First-principles data

We ran r²SCAN on orthorhombic strontium plumbate and found that its electronic part of the relative permittivity at the r²SCAN level is 5.63.
When LiCuMn3Se4 (space group P-42m) is calculated with r²SCAN, the net spin moment is 0.00 μ_B/atom.
When a (1 1 0) slab of BaLa2Se4 (space group I-42d) is calculated with r²SCAN, the surface formation energy is 0.63 J/m^2.
We ran r²SCAN on BaTi2PdAs4 (space group P-1) (remark: the magnetic order is undecided) and found that its maximum local moment m_max is 0.25 Bohr magnetons, its μ0M is 0.00 T, its absolute value of the spin polarization at EF is 0.00 % and its magnetic energy difference ΔE = E_other − EFM (lowest-energy other order) is -2 meV per magnetic atom.
We ran diffusion Monte Carlo on cohesion (with LDA's fixed nodes, against r²SCAN) on NaCaMgAlSi4O12 (space group C2) and found that its cohesive energy correction ΔE_coh from diffusion quantum Monte Carlo is 0.01 eV/atom.
We ran r²SCAN on KCaAl2F9 (space group C222_1) and found that its K0 is 48 GPa.
We ran r²SCAN+rVV10 on Cr2InAs3 (space group P-6m2) and found that its formation energy per atom is -0.31 eV/atom.
We ran HSE06 on Cu5Ti5Ta4VO25 (space group P21) and found that its calculated bandgap is 1.70 eV.
We ran r²SCAN on niobium dioxide (space group Pnma) and found that its net spin moment is 0.33 μ_B/atom.
When SnS6 (space group P-1) is calculated with the RPA on formation and cohesion (on r²SCAN's orbitals), the cohesive energy in the random-phase approximation is 3.01 eV/atom.
When SnSi6 (space group C2/m) is calculated with r²SCAN, the cell volume per atom is 22.2 Å3/atom.
When MgMn3Ni4Sb4 (space group P-43m) is calculated with r²SCAN, the cell volume per atom is 17.4 Å3/atom.